DFT results

crystal  space group  functional  result
TiFeNiSn  F4̄3m  r2SCAN meta-GGA  plasma frequency ωp 3.26 eV; vF,rms 3.27 ×10⁵ m/s; λ × ρ0 15.4 ×10⁻¹⁶ Ω m²
Sc₃Ni₂  R3̄  r2SCAN meta-GGA  heat of formation -0.35 eV per atom
ZrTi2ZnN  P4/mmm  r2SCAN meta-GGA  mean imaginary part of the interband dielectric function from 800 to 2500 nm 25
Rb₃CePr₂Se₆  C2/m  r2SCAN+rVV10  minimum cerium–selenium bond distance d_min 3.00 Å; minimum praseodymium–selenium bond distance d_min 3.00 Å; minimum rubidium–selenium bond distance d_min 3.44 Å